First-principles data

r2SCAN meta-GGA predicts that a Zn atom (bonded to 4 O; 3.79 Å from the defect) at an O vacancy holding one H (charge +1; as H on metal; the missing O was bonded to 1 In, 2 Ga and 1 Zn; nearest metals Ga at 2.0 Å, Ga at 2.0 Å, Zn at 2.1 Å, In at 2.4 Å and Zn at 3.7 Å) in InGaZnO4 (amorphous, low density, 5.24 g/cm³) (remark: not checked against measurements; a learned potential made the glass; the structure isn't a minimum in HSE06; without the cell's charged background, about 0.2 eV higher per unit of positive charge; with the core hole its sign may differ) has a Zn 1s binding energy shift in the initial-state approximation, relative to the Zn mean in the pristine film of 0.12 eV and an initial-state ΔBE(Zn 1s) vs. the same atom without the defect of 0.50 eV.